Calculated properties

We ran r2SCAN+rVV10 with HSE06 band edges on BaTe$_{3}$(100) on MoSe$_{2}$(0001) and found that its VBO (BaTe$_{3}$ relative to MoSe$_{2}$) is -0.413 eV and its CBO (BaTe$_{3}$ relative to MoSe$_{2}$) is -0.432 eV.
When LaOF(001) grown on DyNiSb(100) is calculated with r2SCAN+rVV10, the separation work is 1.24 J/m², the shortest film–substrate distance is 2.22 Å and the interface dipole is -1.15 eV.